LAK ΔSCF on r2SCAN geometries predicts that a Ga atom (neighbours O at 1.78, 1.81 and 1.90 Å; H at 1.67 Å; nearest metal Ga at 3.09 Å; 1.67 Å from the defect) at an O vacancy holding one H (charge +1; as H on metal; the missing O was bonded to 2 In and 1 Ga; nearest metals Ga at 1.9 Å, In at 1.9 Å, In at 2.5 Å, Ga at 2.9 Å and Zn at 3.0 Å) in a-InGaZnO (In:Ga:Zn = 2:3:1) (remark: not checked against measurements; a learned potential made the glass; without the cell's charged background, about 0.2 eV higher per unit of positive charge) has a core-level Ga 2p binding-energy shift (relative to its element's mean in the defect-free film) of 0.49 eV.